DFT results

Task: estimate the r2SCAN+SOC result for Bi substituting for Te in NbMoSe3Te (P-3m1) (1 in 6).
Answer: density of states within about 0.4 eV of the Fermi energy 0.409 states/eV per atom

Q: What does DFT-r2SCAN give for cobalt on the rhodium site in PtRh3Ca2 (#166) (1 in every 12 substituted)?
A: The density of states within about 0.4 eV of the Fermi energy is 0.662 states/eV per atom, the spin polarization near the Fermi level is -8.83 %, the net spin magnetisation per cell is 2.454 μ_B and the maximum spin magnetic moment on a single atom is 1.951 μ_B.

Task: estimate the MS-B86bl result for a neutral Fe-on-Sn antisite in FeRh2Sn (I4/mmm) (32-atom cell).
Answer: density of states within about 0.4 eV of the Fermi energy 0.533 states/eV per atom, spin polarization near the Fermi level -40.67 %, net spin magnetisation per cell 36.44 μ_B and maximum spin magnetic moment on a single atom 3.334 μ_B

Q: What does BEEF-vdW give for a neutral zirconium monovacancy in WTa3Zr2C6 (#164) (36 atoms per supercell)?
A: The density of states within about 0.4 eV of the Fermi energy is 0.258 states/eV per atom.

Q: What does BEEF-vdW give for a neutral selenium monovacancy (next to 1 In and 3 Ti) in InTi4CuSe8 (#119) (28 atoms per supercell)?
A: The density of states within about 0.4 eV of the Fermi energy is 0.517 states/eV per atom, the spin polarization near the Fermi level is 61.44 %, the net spin magnetisation per cell is 7.412 μ_B and the maximum spin magnetic moment on a single atom is 0.828 μ_B.

Task: estimate the EV93 result for Sn2La9Mg (#123).
Answer: density of states within about 0.4 eV of the Fermi energy 1.329 states/eV per atom

Task: estimate the DFT-PBEsol result for Cu7Ni2 (#189).
Answer: density of states within about 0.4 eV of the Fermi energy 0.688 states/eV per atom

Q: What does DFT-HSE06 give for a neutral oxygen monovacancy (site 1 of 4) in Sn2TaBa3O9 (#10) (30 atoms per supercell)?
A: The density of states within about 0.4 eV of the Fermi energy is 0.000 states/eV per atom.

Q: What does r2SCAN+rVV10 give for strontium on the titanium site in AlB2-type titanium diboride (#191) (1 in every 8 substituted)?
A: The density of states within about 0.4 eV of the Fermi energy is 0.178 states/eV per atom.

Task: estimate the DFT-PBEsol result for zinc on the aluminum site (site 1 of 3) in Al5Cu (#123) (1 in every 20 substituted).
Answer: density of states within about 0.4 eV of the Fermi energy 0.339 states/eV per atom

Task: estimate the DFT-PBEsol result for Hf substituting for V in B2 VRu (Pm-3m) (1 in 16).
Answer: density of states within about 0.4 eV of the Fermi energy 1.538 states/eV per atom

Q: What does DFT (LDA) give for BiSn3Sc2 (#141)?
A: The density of states within about 0.4 eV of the Fermi energy is 0.481 states/eV per atom.